bare MgO(100), Zr atom (bonded to 4 Cl, and to O of the surface) of intact adsorbed ZrCl4, coverage 0.71 per nm²; r2SCAN+rVV10 (remark: a bond of the surface opens); bond length d(Zr-Cl): 2.45 Å; zirconium–oxygen bond distance to the surface: 1.92 Å; height z (z = 0 at the top heavy atom of the adsorbate-free surface): 2.4 Å
Si(100)-(2×1), with one H on each dimer atom, Zr atom (in Cl3Zr; bonded to 3 Cl, and to Si of the surface) of the adsorbed product of the step Si-H* + ZrCl4 → Si-ZrCl3* + HCl, coverage 0.85 per nm²; r2SCAN+rVV10 (remark: the product may have lower forms); bond length d(Zr-Cl): 2.33 Å; zirconium–silicon bond distance to the surface: 2.68 Å; height z (z = 0 at the top heavy atom of the adsorbate-free surface): 2.7 Å